Calculated properties

## NbW2S3Te3 in Cm, sheet, 2 layers
r²SCAN+rVV10 results
average nearest-neighbor distance: 2.507 Å
thickness between the outermost atoms: 10.67 Å
average spacing between neighboring layers: 6.824 Å

## Os$_{2}$B$_{3}$ in P6$_{3}$/mmc, (10$\bar{1}$0)-oriented surface, 7.6 Å film
r2SCAN results
average nearest-neighbor distance: 2.013 Å
film thickness (nucleus to nucleus): 5.771 Å
shortest interatomic distance: 1.772 Å

## Ti$_{2}$BN in Cmcm, (001)-oriented surface, 6.0 Å film
r2SCAN results
average nearest-neighbor distance: 1.938 Å
film thickness (nucleus to nucleus): 4.629 Å
shortest interatomic distance: 1.747 Å

## FePt$_{4}$Ni$_{4}$ in I4/mmm, (100)-oriented surface, 7.8 Å film
r2SCAN results
average nearest-neighbor distance: 2.478 Å
film thickness (nucleus to nucleus): 6.588 Å
shortest interatomic distance: 2.388 Å

## La2AgCu in Pmn21, (100) surface, 4.7 Å film
r2SCAN results
average nearest-neighbor distance: 2.815 Å
film thickness (nucleus to nucleus): 2.454 Å
shortest interatomic distance: 2.700 Å

## Ba$_{2}$As, slab cut parallel to the (100) plane, about 10 Å thick, with Sr for the outermost Ba
PBEsol results
average nearest-neighbor distance: 3.273 Å
thickness between the outermost atoms: 9.204 Å
distance from a substituted site to the nearest host atom in the film: 3.505 Å

## Mg$_{2}$Rh in Cmcm, (001)-oriented surface, 13.4 Å film
r2SCAN results
average nearest-neighbor distance: 2.633 Å
film thickness (nucleus to nucleus): 12.82 Å
shortest interatomic distance: 2.549 Å

## ZnPSeS$_{2}$ in C2/m, 2D sheet, 1 layer
HSE06+D3 results
average nearest-neighbor distance: 2.162 Å
thickness between the outermost atoms: 3.452 Å
a: 6.114 Å
b: 10.41 Å

## Ni$_{2}$SnAs in Pmmn, (001)-oriented surface, 6.5 Å film
r2SCAN results
average nearest-neighbor distance: 2.370 Å
film thickness (nucleus to nucleus): 4.942 Å
shortest interatomic distance: 2.278 Å

## FeRhPd in P4/nmm, (100)-oriented surface, 6.7 Å film
PBEsol results
average nearest-neighbor distance: 2.500 Å
film thickness (nucleus to nucleus): 5.361 Å
shortest interatomic distance: 2.448 Å

## Rb$_{2}$Cu$_{2}$ZrS$_{4}$ in C2/m, (010)-oriented surface, 7.6 Å film
r2SCAN results
average nearest-neighbor distance: 2.494 Å
film thickness (nucleus to nucleus): 6.458 Å
shortest interatomic distance: 2.212 Å

## Nb$_{4}$CrN$_{5}$ in I4/m, (100)-oriented surface, 10.3 Å film
r2SCAN results
average nearest-neighbor distance: 2.078 Å
film thickness (nucleus to nucleus): 9.711 Å
shortest interatomic distance: 1.991 Å

## Ti$_{2}$PtCuAl$_{2}$ in P$\bar{6}$m2, (11$\bar{2}$0)-oriented surface, 4.3 Å film
r2SCAN results
average nearest-neighbor distance: 2.666 Å
film thickness (nucleus to nucleus): 2.765 Å
shortest interatomic distance: 2.637 Å

## α-lithium magnesium nitride in F$\bar{4}$3m, (110)-oriented surface, 8.8 Å film
HSE06 results
average nearest-neighbor distance: 2.090 Å
film thickness (nucleus to nucleus): 7.452 Å
shortest interatomic distance: 2.052 Å

## layered LiRhO$_{2}$, (11$\bar{2}$0)-oriented surface, 4.6 Å film
r2SCAN results
average nearest-neighbor distance: 1.978 Å
film thickness (nucleus to nucleus): 2.871 Å
shortest interatomic distance: 1.964 Å

## Fe$_{5}$Pt in R$\bar{3}$m, (11$\bar{2}$0)-oriented surface, 5.8 Å film
r2SCAN results
remark: not the ground state
average nearest-neighbor distance: 2.402 Å
film thickness (nucleus to nucleus): 4.738 Å
shortest interatomic distance: 2.343 Å